Relaxed structures from a DFT study of these cases:
- an O vacancy with added H near the interface of amorphous La2O3 on amorphous SiO2
- an O vacancy near the interface of amorphous La2O3 on amorphous SiO2

They can include metastable forms and reference structures, such as a clean host or a free molecule. Learned potentials proposed many of the starting structures, and made any amorphous part.

A periodic cell (HLa36O123Si35, charge -1), relaxed in HSE06:
195
Lattice="11 0 0 0 11 0 0 0 26.0342" pbc="T T T"
La 4.777 10.434 0.142
Si 1.296 3.877 0.22
O 5.649 8.093 0.21
La 1.18 0.84 0.438
O 0.955 8.14 0.377
O 7.273 10.89 0.654
La 8.586 3.025 0.766
O 9.851 0.374 0.901
O 0.042 3.246 1.021
O 2.7 3.46 0.988
La 10.225 6.463 0.966
O 2.863 10.463 1.07
O 6.21 3.322 1.429
La 2.704 6.796 1.39
O 8.736 4.966 2.169
La 7.234 8.839 2.305
O 5.22 10.519 2.451
O 9.479 8.186 2.612
O 0.752 5.966 2.659
O 1.176 0.902 2.805
O 8.59 2.093 2.893
O 4.126 5.727 2.933
La 6.59 5.082 3.142
La 10.038 0.13 3.419
La 6.47 1.317 3.448
O 2.573 8.138 3.364
La 2.836 10.438 3.427
La 3.093 3.769 3.502
O 6.404 7.458 3.934
O 5.223 3.246 4.013
La 10.084 3.893 3.952
O 7.819 10.272 4.056
La 0.301 7.601 4.263
O 1.357 3.442 4.944
La 4.049 7.183 4.908
O 0.649 9.942 4.871
O 7.745 4.581 5.121
O 10.077 1.76 5.171
O 3.418 0.533 5.494
O 10.553 5.609 5.476
O 3.774 5.018 5.708
O 6.453 1.503 5.802
La 7.425 8.74 5.842
La 1.197 1.343 6.06
O 1.905 7.343 6.144
La 5.724 3.735 6.285
O 5.204 8.533 6.599
La 1.598 5.027 6.759
La 8.548 1.357 6.881
La 8.911 5.662 7.095
O 9.273 8.066 7.062
La 4.942 0.078 7.162
La 1.102 9.172 7.395
O 7.388 10.435 7.387
O 10.641 0.055 7.575
O 1.47 2.794 7.889
O 6.451 5.531 7.877
O 8.499 3.435 7.965
O 5.154 2.483 8.291
O 3.065 10.086 8.351
O 10.795 5.229 8.509
La 5.098 7.234 8.696
O 2.984 5.51 8.999
La 8.973 9.664 9.009
La 10.464 2.946 9.411
O 6.929 8.451 9.408
La 3.158 2.988 9.487
La 6.868 3.881 9.601
O 8.808 1.038 9.69
O 0.805 8.543 9.677
La 1.135 6.143 10.197
La 2.665 9.86 10.625
O 1.181 3.728 10.783
O 2.609 1.159 10.857
O 8.843 3.814 10.896
O 4.351 8.071 10.873
O 6.498 5.909 11.125
O 8.77 9.638 11.417
O 6.42 2.569 11.575
La 6.614 8.565 11.613
O 4.032 3.759 11.778
La 8.312 1.067 11.855
O 6.021 10.817 12.337
O 2.114 6.441 12.436
La 4.43 6.113 12.492
Si 5.323 3.153 12.593
La 8.193 5.059 12.634
O 10.572 6.171 12.569
La 1.858 2.501 12.651
O 10.677 1.386 12.764
O 1.403 9.553 12.767
La 10.205 8.638 12.897
O 5.903 4.385 13.446
Si 0.943 5.847 13.412
Si 5.093 0.336 13.531
O 4.697 1.92 13.486
O 8.167 7.532 13.485
O 3.625 10.623 13.532
O 1.279 4.367 13.848
O 5.671 7.567 13.887
Si 2.165 10.131 14.046
Si 10.661 0.749 14.271
O 9.838 10.387 14.287
H 9.705 4.235 14.417
O 1.3 0.43 14.606
Si 8.875 2.94 14.616
O 0.88 6.906 14.739
Si 7.061 7.566 14.683
O 5.877 0.087 14.917
O 2.446 8.965 15.146
O 10.036 1.903 15.261
O 3.384 6.346 15.38
O 7.366 6.243 15.596
Si 2.146 7.44 15.596
O 7.247 8.893 15.612
O 7.852 3.612 15.787
Si 6.63 10.305 16.087
O 5.397 4.685 16.281
Si 7.021 4.859 16.369
Si 4.021 5.43 16.602
O 7.781 0.277 16.686
O 2.895 4.356 17.056
O 1.96 7.522 17.214
O 5.508 10.031 17.212
O 0.866 2.791 17.822
O 4.279 6.479 17.817
Si 8.216 1.014 18.046
O 7.437 4.986 17.953
O 9.811 1.24 18.178
Si 2.269 3.46 18.235
O 7.458 2.416 18.32
Si 3.111 7.464 18.366
O 3.334 2.296 18.595
O 3.726 8.898 18.721
Si 5.069 9.774 18.723
Si 10.635 2.476 18.821
O 9.634 3.748 18.929
Si 8.011 3.821 18.913
O 7.775 0.099 19.272
O 4.727 0.185 19.443
O 1.877 4.344 19.546
O 6.294 9.002 19.495
O 2.516 6.854 19.715
Si 3.662 1.319 19.841
Si 7.511 9.836 20.178
O 0.187 2.127 20.314
O 2.315 0.593 20.362
O 7.517 4.018 20.44
O 8.939 9.115 20.431
Si 2.379 5.494 20.555
O 4.275 2.265 21.004
O 3.792 4.937 21.118
Si 0.984 1.016 21.189
O 0.226 8.168 21.309
O 10.976 10.764 21.282
Si 10.179 9.381 21.465
O 6.897 10.392 21.554
O 1.395 5.887 21.789
Si 4.293 3.614 21.888
Si 7.356 3.787 22.021
O 2.781 8.059 22.217
Si 1.267 7.434 22.306
O 5.782 3.883 22.41
O 7.883 2.309 22.489
O 1.51 1.579 22.62
O 8.098 4.954 22.84
O 9.51 9.421 22.923
O 4.667 9.71 22.973
Si 6.215 10.15 22.958
O 3.372 3.398 23.204
Si 3.806 8.396 23.402
O 6.246 0.557 23.755
Si 2.386 2.237 23.833
O 4.861 7.239 23.756
O 0.807 7.694 23.824
O 7.058 9.036 23.761
Si 7.463 1.649 23.921
Si 8.623 8.703 24.032
O 8.858 7.129 24.053
Si 8.211 5.652 24.296
O 8.697 0.847 24.632
O 3.325 1.375 24.817
O 1.315 2.978 24.822
O 3.003 8.722 24.783
O 0.835 10.267 24.778
O 6.949 2.784 24.895
O 6.74 5.907 24.966
Si 1.305 8.783 24.991
Si 5.426 6.837 25.249
O 9.127 4.915 25.348
O 8.972 9.285 25.501
La 4.858 3.545 25.758
O 4.379 5.804 25.896
O 1.23 5.438 25.994
Si 8.704 10.846 25.961

A periodic cell (HLa36O123Si35, charge +2, net moment 1 μB), relaxed in HSE06:
195
Lattice="11 0 0 0 11 0 0 0 26.0342" pbc="T T T"
La 4.849 10.446 0.14
O 4.771 5.777 0.288
O 5.815 8.151 0.29
La 1.31 0.893 0.401
O 0.928 8.133 0.386
O 7.395 10.868 0.635
La 8.693 3.043 0.743
O 9.96 0.468 0.821
O 0.108 3.312 0.83
O 2.697 3.391 0.769
La 10.257 6.437 0.9
O 2.934 10.497 1.133
La 2.741 6.918 1.426
O 5.934 3.129 1.548
O 8.609 4.954 2.16
La 7.272 8.945 2.397
O 5.304 10.548 2.462
O 0.808 6.011 2.597
O 9.528 8.213 2.574
La 6.178 5.252 2.745
O 8.543 2.042 2.805
O 1.291 1.147 2.909
La 2.23 3.788 3.173
O 3.84 5.536 3.178
La 10.064 0.177 3.258
La 6.416 1.464 3.335
O 2.552 8.246 3.306
La 2.961 10.512 3.473
O 6.287 7.463 3.842
La 0.198 7.577 4.178
La 9.294 4.064 4.308
O 8.025 10.255 4.291
O 6.712 3.842 4.43
O 3.331 2.509 4.781
O 0.592 10.021 4.836
O 10.01 1.755 4.988
O 0.737 3.955 4.975
La 4.044 7.373 5.037
O 9.236 6.1 5.472
O 6.144 1.256 5.66
La 1.143 1.73 5.694
O 3.42 9.834 5.827
La 7.698 8.334 5.876
La 5.117 3.36 6.101
O 1.645 7.373 6.12
La 8.354 0.993 6.386
O 4.01 5.488 6.436
O 5.584 8.057 6.797
La 1.717 5.142 6.945
La 1.384 9.532 6.941
O 8.698 3.088 7.532
O 7.468 10.206 7.535
La 5.035 10.359 7.504
O 9.296 8.061 7.566
O 10.56 0.35 7.676
O 1.554 2.762 7.696
La 8.918 5.75 7.867
O 6.555 5.03 8.147
O 5.082 2.074 8.277
O 2.796 10.768 8.546
O 0.005 5.125 8.566
La 4.895 6.515 8.624
La 10.481 2.679 9.04
O 2.856 5.469 9.03
La 9.356 9.825 9.03
La 7.017 3.052 9.228
La 3.043 2.08 9.314
O 4.906 8.918 9.644
O 8.735 1.344 10.063
O 8.776 4.434 10.19
O 0.29 8.945 10.358
La 1.204 5.689 10.515
O 1.156 3.285 10.749
La 2.57 9.607 10.657
O 6.005 6.307 11.198
O 2.689 0.911 11.294
O 8.462 9.789 11.313
O 2.845 7.307 11.387
La 6.363 8.648 11.372
O 6.625 2.783 11.676
O 4.051 3.744 11.694
La 8.058 5.445 11.936
La 8.132 0.866 12.121
La 10.273 8.694 12.435
O 5.784 10.823 12.378
Si 5.312 3.173 12.491
La 2.053 2.523 12.635
La 4.116 6.2 12.73
O 10.61 6.187 12.722
O 1.468 9.616 12.932
O 1.87 4.952 13.235
O 8.174 7.642 13.211
O 4.712 2.019 13.477
O 10.062 2.413 13.525
O 5.845 4.391 13.502
Si 5.062 0.423 13.672
O 5.68 7.751 13.768
O 9.697 10.844 13.842
Si 0.566 5.629 13.899
O 3.615 10.817 14.076
Si 2.106 10.239 14.236
Si 10.518 1.014 14.505
H 5.723 4.273 14.462
Si 7.14 7.755 14.45
O 1.13 0.612 14.587
O 6.202 0.412 14.843
Si 9.729 3.338 14.938
O 10.767 4.552 14.869
O 0.991 6.852 14.917
O 8.247 3.958 15.302
O 7.412 9.098 15.334
O 3.546 6.482 15.417
O 2.274 9.065 15.364
O 7.487 6.496 15.468
Si 2.218 7.489 15.748
O 10.096 1.979 15.791
Si 6.81 10.436 15.992
O 5.676 4.794 16.088
Si 7.335 5.077 16.184
Si 4.249 5.484 16.566
O 7.977 0.205 16.817
O 3.162 4.33 16.905
O 5.554 10.102 16.94
O 2.14 7.433 17.358
O 1.084 2.793 17.747
O 7.787 5.03 17.735
O 4.514 6.428 17.841
Si 8.408 1.045 18.134
O 7.718 2.513 18.116
Si 2.46 3.54 18.154
O 10.011 1.205 18.318
Si 3.373 7.45 18.429
Si 5.263 9.848 18.5
O 3.533 2.43 18.614
O 3.973 8.91 18.609
Si 10.875 2.49 18.799
O 9.886 3.782 18.829
Si 8.27 3.878 18.799
O 6.591 9.133 19.123
O 4.912 0.247 19.226
O 1.992 4.565 19.323
O 7.871 0.351 19.473
Si 3.846 1.324 19.756
O 2.882 6.933 19.845
Si 7.632 9.901 20.105
O 2.498 0.556 20.212
O 0.484 2.217 20.278
O 7.744 4.064 20.318
O 9.084 9.217 20.33
Si 2.504 5.525 20.523
O 4.468 2.157 20.997
Si 1.198 0.998 21.085
O 3.822 4.789 21.074
O 0.122 10.812 21.178
O 0.382 8.226 21.27
Si 10.318 9.433 21.384
O 6.789 10.095 21.456
O 1.49 5.923 21.729
Si 4.457 3.534 21.833
Si 7.524 3.85 21.916
O 5.944 3.937 22.247
Si 1.371 7.461 22.3
O 2.911 8.031 22.329
O 1.761 1.489 22.519
O 8.023 2.391 22.461
O 8.21 5.037 22.759
O 9.616 9.462 22.83
Si 6.308 10.073 22.961
O 3.619 3.301 23.206
O 4.778 9.63 23.236
O 6.389 0.558 23.595
Si 3.881 8.312 23.57
Si 2.529 2.187 23.756
O 0.858 7.73 23.805
O 7.211 9.019 23.772
Si 7.554 1.683 23.86
O 4.853 7.099 23.984
O 9.049 7.154 24.042
Si 8.793 8.729 23.984
Si 8.358 5.69 24.235
O 8.78 0.892 24.592
O 1.39 3.006 24.6
O 3.385 1.343 24.833
O 0.957 10.29 24.802
O 6.982 2.756 24.891
O 3.041 8.644 24.931
O 6.927 5.971 24.976
Si 1.337 8.778 25.012
O 9.251 4.891 25.27
Si 5.617 6.829 25.415
O 9.161 9.343 25.433
La 4.857 3.482 25.683
O 1.359 5.492 25.891
Si 8.812 10.876 25.903
Si 1.342 3.914 26.005

A periodic cell (La36O124Si35), relaxed in r2SCAN:
195
Lattice="11 0 0 0 11 0 0 0 26.0342" pbc="T T T"
La 4.809 10.416 0.011
Si 1.339 3.854 0.228
O 5.721 8.068 0.19
La 1.217 0.777 0.391
O 0.906 8.128 0.357
O 7.296 10.905 0.592
La 8.602 2.98 0.776
O 9.865 0.408 0.853
La 10.228 6.431 0.942
O 2.751 3.429 0.975
O 2.91 10.359 0.991
O 0.093 3.227 1.06
O 6.244 3.265 1.425
La 2.731 6.838 1.371
O 8.756 4.966 2.182
La 7.197 8.872 2.313
O 5.249 10.47 2.387
O 9.498 8.272 2.637
O 0.746 5.862 2.696
O 1.205 0.758 2.754
O 8.57 2.067 2.939
O 4.11 5.78 2.949
La 6.569 5.125 3.158
La 10.049 0.002 3.338
La 6.405 1.337 3.367
O 2.479 8.132 3.382
La 2.932 10.391 3.352
La 3.057 3.802 3.456
La 10.227 3.856 3.868
O 6.354 7.516 3.933
O 5.183 3.284 3.965
O 7.814 10.304 4.17
La 0.241 7.537 4.27
O 10.246 1.674 5.009
O 1.393 3.396 4.956
La 3.976 7.197 4.992
O 0.473 9.882 5.084
O 7.492 4.739 5.238
O 3.431 0.487 5.402
O 10.445 5.532 5.495
O 6.311 1.477 5.726
O 3.732 5.035 5.764
La 7.379 8.626 5.885
La 1.246 1.24 6.084
O 1.772 7.33 6.194
La 5.611 3.674 6.271
La 8.517 1.198 6.429
O 5.19 8.396 6.669
La 1.53 5 6.783
La 8.822 5.539 7.237
O 9.259 8.071 7.246
La 4.837 10.955 7.154
O 7.284 10.431 7.346
La 0.701 9.063 7.408
O 8.63 3.152 7.698
O 10.396 0.188 7.76
O 1.424 2.736 7.904
O 6.416 5.191 8.101
O 5.007 2.186 8.266
O 2.648 10.166 8.26
O 10.829 5.216 8.504
La 5.084 6.919 8.953
O 2.866 5.473 9.102
La 8.719 9.822 9.091
La 10.415 2.754 9.32
La 6.968 3.171 9.421
La 3.129 2.987 9.462
O 6.671 8.579 9.467
O 8.512 1.291 10.031
O 0.421 8.555 10.153
La 0.935 5.98 10.321
O 8.752 4.351 10.383
La 2.44 9.889 10.58
O 1.057 3.642 10.762
O 2.612 1.224 10.988
O 3.953 8.079 11.028
O 6.092 6.25 11.17
O 8.55 9.77 11.457
O 6.513 2.775 11.723
O 4.026 3.844 11.669
La 6.356 8.716 11.675
La 8.236 1.046 12.263
La 7.952 5.22 12.267
O 5.811 10.989 12.314
La 1.918 2.623 12.628
Si 5.269 3.322 12.588
La 4.195 6.22 12.645
O 10.563 6.302 12.634
La 10.206 8.742 12.625
O 10.893 1.415 12.795
O 1.511 9.497 12.888
O 1.896 5.187 13.054
O 8.72 3.206 13.361
O 8.105 7.63 13.357
O 4.586 2.106 13.484
O 5.762 4.583 13.452
Si 5.035 0.533 13.601
Si 0.529 5.656 13.769
O 5.617 7.667 13.939
O 3.647 10.757 13.91
O 9.673 10.563 14.088
Si 2.2 10.083 14.211
Si 10.715 0.762 14.278
O 10.778 4.422 14.536
Si 7.075 7.728 14.62
Si 9.497 3.404 14.739
O 1.218 0.266 14.816
O 6.143 0.47 14.805
O 0.913 6.795 14.916
O 10.137 1.983 15.248
O 2.514 8.847 15.228
O 3.504 6.282 15.398
O 7.277 9.131 15.432
O 7.453 6.539 15.674
Si 2.231 7.329 15.694
O 8.399 4.071 15.768
Si 6.705 10.523 15.991
O 5.7 4.72 16.262
Si 7.3 5.105 16.389
Si 4.262 5.375 16.581
O 7.867 0.319 16.793
O 3.158 4.243 16.971
O 5.442 10.27 16.973
O 2.095 7.374 17.31
O 0.994 2.839 17.762
O 4.467 6.401 17.823
O 7.665 5.172 17.983
Si 8.313 1.136 18.103
O 9.922 1.306 18.187
O 7.608 2.591 18.19
Si 2.413 3.482 18.19
Si 3.325 7.418 18.38
Si 5.185 9.87 18.506
O 3.922 8.887 18.567
O 3.413 2.31 18.669
Si 10.786 2.53 18.805
Si 8.179 3.941 18.899
O 9.801 3.817 18.952
O 6.547 9.167 19.084
O 4.826 0.19 19.373
O 1.989 4.49 19.394
O 7.852 0.388 19.451
O 2.824 6.914 19.806
Si 3.752 1.279 19.864
Si 7.596 9.934 20.062
O 0.387 2.165 20.275
O 9.037 9.235 20.312
O 2.42 0.514 20.375
O 7.627 4.064 20.413
Si 2.502 5.515 20.528
O 4.37 2.173 21.07
O 3.844 4.84 21.119
Si 1.093 1.01 21.177
O 0.289 8.203 21.253
O 0.026 10.812 21.298
Si 10.234 9.414 21.413
O 6.781 10.12 21.434
O 1.455 5.9 21.713
Si 4.383 3.552 21.911
Si 7.452 3.798 21.989
O 2.815 8.072 22.231
Si 1.301 7.437 22.262
O 7.998 2.322 22.436
O 5.878 3.867 22.388
O 1.609 1.585 22.606
O 8.176 4.964 22.825
O 9.513 9.366 22.849
Si 6.24 10.091 22.916
O 4.682 9.698 23.112
O 3.482 3.373 23.254
Si 3.832 8.341 23.437
O 6.326 0.558 23.589
O 4.906 7.185 23.748
Si 7.539 1.636 23.846
Si 2.455 2.221 23.843
O 0.803 7.645 23.782
O 7.099 9.031 23.776
Si 8.668 8.684 24.017
O 8.893 7.107 24.115
Si 8.257 5.616 24.303
O 8.757 0.809 24.555
O 0.884 10.224 24.703
O 3.374 1.325 24.824
O 1.367 2.957 24.823
O 3.007 8.593 24.825
O 7.006 2.74 24.852
O 6.77 5.83 24.965
Si 1.301 8.725 24.959
Si 5.476 6.798 25.25
O 9.175 4.86 25.345
O 9.044 9.287 25.472
La 4.917 3.528 25.727
O 4.417 5.791 25.924
Si 8.735 10.843 25.906
O 1.264 5.421 26.006
